First-principles data

Compound  Space group  Case  Theory  Remark  Result
TaS2  R3m, no. 160  under an applied pressure of 6 GPa  HSE12s  -  density of states within about 0.2 eV of the Fermi energy 0.602 states/eV per atom; mean carrier speed at the Fermi energy 3.394 10⁵ m/s
Mg2SnGeP4  I-4  -  HSE03  doubtful  effective mass of electrons 0.40 m_0